{"formula": "monoclinic Al2Si2SbP", "sg": "Pc", "case": "(2+2) SL", "xc": "hybrid DFT (HSE06)", "density [g/cm³]": 3.163, "mean distance to the nearest neighbour [Å]": 2.401, "lattice constant a [Å]": 9.910, "lattice constant b [Å]": 8.033, "lattice constant c [Å]": 6.933, "β of the conventional cell [°]": 90.08}